First-principles data

TASK on r2SCAN+rVV10 geometries gives a parallel-plate capacitor of wurtzite-type Al0.67Sc0.33N(0001) with both Mo(110) plates grounded (8 cation planes thick, ordered alloy with zigzag chains of the rarer cation, bcc Mo strained to fit the film, abrupt single-domain model, with 1/3 N added for each outermost cation at its top interface) (remark: not checked against measurements; an electrode reconstructed; such voltages were far off in lab checks, mostly with the wrong sign) a built-in voltage (top electron barrier minus bottom, at zero displacement field) of 0.16 V.